[r²SCAN+rVV10] amorphous-state HfF₄, ligand transfer F* + HI → I* + HF, which hands I to a top Hf atom (originally bonded to 6 F), A = 1.39 nm² per surface cell (remark: one site of one small amorphous model): Bader charge of the reacting F atom at the transition state = -0.69 e, Bader charge of the reacting Hf atom at the transition state = 2.84 e, Bader charge of the reacting H atom at the transition state = 0.29 e, Bader charge of the reacting I atom at the transition state = -0.18 e
[r²SCAN+rVV10] (011̄2) InF₃, ligand transfer F* + AlCl3 → Cl* + AlFCl2, which hands Cl to a top In atom (originally bonded to 6 F), A = 1.17 nm² per surface cell: Bader charge of the reacting F atom at the transition state = -0.86 e, Bader charge of the reacting Al atom at the transition state = 2.54 e, Bader charge of the reacting Cl atom at the transition state = -0.61 e
[r²SCAN+rVV10] (111) CaF₂, ligand transfer F* + TiCl4 → Cl* + TiFCl3, which hands Cl to a top Ca atom (originally bonded to 7 F), A = 1.52 nm² per surface cell: Bader charge of the reacting F atom at the transition state = -0.73 e, Bader charge of the reacting Ti atom at the transition state = 2.20 e, Bader charge of the reacting Cl atom at the transition state = -0.65 e